First-principles data

Q: What does DFT-r2SCAN give for triclinic ReTc2Se4 (space group P1)?
A: The theoretical E_g (with SOC) is 0.00 eV.

Task: estimate the DFT-HSE06 result for rhombohedral Ta2CSe2 (space group R-3m).
Answer: theoretical E_g (with SOC) 0.00 eV

Task: estimate the r2SCAN+rVV10 result for cubic Tl3CrSe4 (space group I-43m).
Answer: theoretical E_g (with SOC) 0.00 eV

Task: estimate the DFT-r2SCAN result for orthorhombic TaMo5 (space group Cmmm).
Answer: theoretical E_g (with SOC) 0.00 eV

Task: estimate the DFT-HSE06 result for Ba3Mg2Bi4 (space group C2/m).
Answer: theoretical E_g (with SOC) 0.00 eV

Task: estimate the DFT-r2SCAN result for monoclinic KBa2TeO6 (space group P2_1/c).
Answer: theoretical E_g (with SOC) 0.00 eV

Q: What does DFT-r2SCAN give for Mg3Pt12Sb (space group P4/mmm)?
A: The theoretical E_g (with SOC) is 0.00 eV.

Task: estimate the DFT-r2SCAN result for InGa5Sn4 (space group P4/mmm).
Answer: theoretical E_g (with SOC) 0.00 eV